Computed values

Crystal; Space group; Case; Functional; Remark; Result
SrZrCu10; Pmmm; neutral missing copper atom (site 2 of 5), 24-atom cell; r²SCAN; -; N(E) within ~0.4 eV of E_F 0.521 states/eV per atom
Zr2CoGa3; -; (10-10) film, about 9 Å thick (on the ordered crystal's own axes); GGA-PBEsol; -; work function 3.7 eV
La2ScAlO6; P21/c; lutetium replacing scandium, 1 in 4; r²SCAN; -; "unit-cell edge length a 5.575 Å; b 5.581 Å; c 9.634 Å; average distance from the impurity site to the 6 nearest atoms 2.157 Å; relative change in volume per atom 1.479 %"
Mg8LaAg4; I4/mmm; lead replacing silver, 12.5% Pb; r²SCAN; -; "unit-cell edge length a 9.960 Å; c 5.681 Å; average distance from the impurity site to the 10 nearest atoms 3.037 Å; relative change in volume per atom 2.378 %"
BeAg2I4; I-42m; bromine replacing iodine, 12.5% Br; GGA-PBEsol; -; "calculated widest band gap in the vicinity of the Fermi level 2.295 eV; calculated gap between the highest occupied and lowest unoccupied levels 2.295 eV"
H6AlO4I; C2/c; S substituting for I, 1 in 4; GGA-PBEsol; -; energy of substitution 2.7 eV
orthorhombic cadmium stannate; -; beryllium replacing tin, 1 in 4; HSE06; -; "calculated gap between the highest occupied and lowest unoccupied levels 0.968 eV; net magnetic moment of the simulation cell (spin only) 0.000 Bohr magnetons; highest spin magnetic moment among all atomic sites 0.594 Bohr magnetons"
Ta2Se9; P-1; -; HSE12; -; "calculated widest band gap in the vicinity of the Fermi level 1.558 eV; calculated gap between the highest occupied and lowest unoccupied levels 1.558 eV"
CdZn2Se2Te; P3m1; (11-20) surface plane, 8.4 Å film; HSE06; -; E_vac − E_CBM 3.6 eV
ordered MgSn0.5Si0.5N2; P21; neutral missing magnesium atom (site 2 of 2), 32-atom cell, from the pure elements; LDA; doubtful: it includes the strain energy of another functional's geometry; defect formation energy 6.9 eV
K3Ir2O6; R-3; rubidium replacing potassium, 1 in 12; PET-OMAD-S (machine-learned potential); -; energy of substitution 0.1 eV
Ti2NbMo3; C2; hafnium replacing molybdenum (next to 6 Mo, 4 Nb and 4 Ti), 1 in 12; r²SCAN+rVV10; -; N(E) within ~0.4 eV of E_F 0.974 states/eV per atom
ZrAgZn2; Fm-3m; (110) surface plane, 11.3 Å film; r²SCAN; -; work function 4.3 eV
TiMoNi4Si9; Cm; copper replacing nickel (site 4 of 4), 1 in 12; GGA-PBEsol; -; energy of substitution 1.8 eV
Sc2HfIr3; P4/mmm; (110) surface, 8.8 Å film; LDA; doubtful; N(E) within ~0.2 eV of E_F 0.696 states/eV per atom
YRhH6; R-3m; Sr substituting for Y, 1 in 8; r²SCAN; -; energy of substitution 1.9 eV